Calculated properties

GGA-PBEsol gives SrThBr6 in R-3, rhombohedral ((0001) biaxial strain, ε = +1%) a strain energy E_s of 0.316 meV atom⁻¹ and a direction-averaged in-plane stress σ_ip (positive for tension) of 0.132 GPa.
LDA gives ZrTaSnSe6 in P3m1, trigonal a calculated VBM–CBM gap of 0.0 eV.
GGA-PBEsol predicts that Ta8MnMo in P-1, triclinic (under 10 GPa pressure) has a DOS near E_F (about ±0.2 eV) of 0.876 states/eV per atom.
GGA-PBEsol predicts that ordered Al0.5In0.5Pt in Cmcm, orthorhombic has a lowest Γ-point phonon frequency excluding acoustic modes (imaginary reported as negative) of 52.87 cm-1, an EPC constant λ of 0.269 and an electron MFP at 300 K of 16.04 nm.
HSE predicts that La2NdYPd4 in Cm has a calculated VBM–CBM gap of 0.0 eV.
SevenNet-l3i5 (machine-learned potential) predicts that Mg3Pd6Ag2Au in C2/m, monoclinic ((001) biaxial strain, ε = +1.6%) has a lowest Γ-point phonon frequency excluding acoustic modes (imaginary reported as negative) of 57.71 cm-1.
vdW-DF3-opt1 gives Mo2Si3C5 in R3m a ΔE_f of 0.2 eV atom⁻¹.
r²SCAN gives LaNi2Ga2 in I4/mmm, tetragonal a lowest Γ-point phonon frequency excluding acoustic modes (imaginary reported as negative) of 58.37 cm-1.
r²SCAN gives α′-Ag3In in Pm-3m (+1.8% shear strain between [110] and [001]) a lowest Γ-point phonon frequency excluding acoustic modes (imaginary reported as negative) of 88.63 cm-1.
GGA-PBEsol gives SrCu2O3 in Cmmm, orthorhombic a DOS near E_F (about ±0.4 eV) of 0.300 states/eV per atom.
HSE gives Sn2PbSi in I-42d, tetragonal a volume of 32 Å³ per atom.
GGA-PBEsol predicts that ordered Fr3SeI0.5Br0.5 in P-6m2, hexagonal (+2% biaxial (0001) strain at constant perpendicular cell length) has a lowest Γ-point phonon frequency excluding acoustic modes (imaginary reported as negative) of -35.39 cm-1, a ⟨ε_∞⟩ of 3.515 and a n_avg (long-wavelength limit, mean over directions) of 1.875.